DFT results

| Compound | Case | Functional | Remark | Result |
|---|---|---|---|---|
| α-cristobalite SiO2(101) with 4.9 single silanols per nm² | band of the Hf-O stretch of OH bonded to Hf (mixed with the bend of OH bonded to Hf; one mode per cell) at the reacting site before the step O-HfCl(OH)2* + H2O → O-Hf(OH)3* + HCl (earlier: HfCl4 binds at O-H and loses Cl as HCl, then H2O replaces the grafted group's Cl with OH, releasing HCl (twice)), 1.6 nm² cell | PBEsol | not checked against measurements | surface-normal component of the infrared intensity per cell 3.9 km/mol |
| amorphous InGaZnO4 with 6.9 OH/nm² | band of the rock of CH3 bonded to C (mixed with the rock of CH2 bonded to C and N; the higher in wavenumber of 2 such; one mode per cell) at the reacting site before the step O-H* + O-SiH2(NEt2)* → (O)2SiH2* + HNEt2 (earlier: SiH2(NEt2)2 binds at O-H and loses NEt2 as HNEt2), simulation cell of 1.2 nm² | PBEsol | not checked against measurements; one small patch, and a learned potential made the glass | surface-normal component of the infrared intensity per cell 1.1 km/mol |
| hydroxylated (001) face of monoclinic-phase HfO2 with bridge-bonded OH at an areal density of 7.6 nm⁻² | band of the O-H stretch of hydrogen-bonded OH bonded to two Hf (one mode per cell) at the reacting site before the step O-H* + O-MoO2Cl* → (O)2MoO2* + HCl (earlier: MoO2Cl2 binds at O-H and loses Cl as HCl), simulation cell of 1.1 nm² | rev-vdW-DF2 | not checked against measurements | surface-normal component of the infrared intensity per cell 2.2 km/mol |
| pristine Mo(110) | band of the C-H stretch of CH bonded to two C and Mo (one mode per cell) at the reacting site before the step C5H5* + H* → CpH (earlier: CpH dissociates at a bond to H), simulation cell of 1.1 nm² | r2SCAN+rVV10 | not checked against measurements | surface-normal component of the infrared intensity per cell 0.0 km/mol |
| NH2/NH-terminated β-Si3N4(0001) (6.0 NH2 nm⁻², 6.0 NH nm⁻²) | band of the antisymmetric N-C stretch of CH3 bonded to N (2 modes per cell) at the reacting site after the step N-H* + Hf(NMe2)4 → N-Hf(NMe2)3* + HNMe2, simulation cell of 1.5 nm² | r2SCAN+rVV10 | not checked against measurements; the product may have lower forms | surface-normal component of the infrared intensity per cell 12 km/mol |
| dimerized Si(100) slab (2×1 reconstruction, one terminal H per dimer atom) | band of the Si-H stretch of SiH bonded to three Si (4 modes per cell) at the reacting site before the step Si-H* + Hf(OMe)4 → Si-Hf(OMe)3* + MeOH, simulation cell of 1.2 nm² | r2SCAN+rVV10 | not checked against measurements | surface-normal component of the infrared intensity per cell 71 km/mol |
| (0001)-oriented α-Al2O3 with a hydroxylated surface (15.3 bridging OH sites/nm²) | band of the bend of OH bonded to two Al (mixed with the bend of OH bonded to two Al and Zn; the 4th highest in wavenumber of 4 such; one mode per cell) at the reacting site after the step O-SiMe3* + ZnEt2 → O-ZnEt* + SiMe3Et (earlier: SiMe3(NMe2) binds at O-H and loses NMe2 as HNMe2), simulation cell of 1.4 nm² | r2SCAN+rVV10 | not checked against measurements; the product may have lower forms; less sure, as it couples to atoms that were held | surface-normal component of the infrared intensity per cell 0.4 km/mol |
| Ru(0001), with a quarter layer of O in hcp hollows (2×2) | band of the bend of CH bonded to two C and Ru (mixed with the skeletal bend at CH bonded to two C and Ru; the 4th highest in wavenumber of 5 such; 11 modes per cell) at the reacting site after the step RuCp2 → C10H9Ru* + H* (RuCp2 dissociates at a C-H bond of a ring), 1.0 nm² cell | r2SCAN+rVV10 | not checked against measurements; the product may have lower forms | surface-normal component of the infrared intensity per cell 8.5 km/mol |
| pristine Ir(111) | band of the C-H stretch of CH bonded to two C and Ir (the lower in wavenumber of 2 such; one mode per cell) at the reacting site after the step RuCp2 → Ru(C5H5)* + C5H5*, simulation cell of 1.0 nm² | rev-vdW-DF2 | not checked against measurements; the product may have lower forms | surface-normal component of the infrared intensity per cell 0.9 km/mol |
| (10-10) face of AlN whose topmost Al atoms each carry one NH2 and whose topmost N atoms each carry one H | band of the Al-N stretch of NH2 bonded to Al (mixed with the motion of the slab's own bonds; the lower in wavenumber of 2 such; 5 modes per cell) at the reacting site before the step N-H* + MoO2Cl2 → N-MoO2Cl* + HCl, simulation cell of 0.9 nm² | PBEsol | not checked against measurements; rough, from few k-points | per-cell infrared absorption intensity summed over x and y in the surface plane 27 km/mol |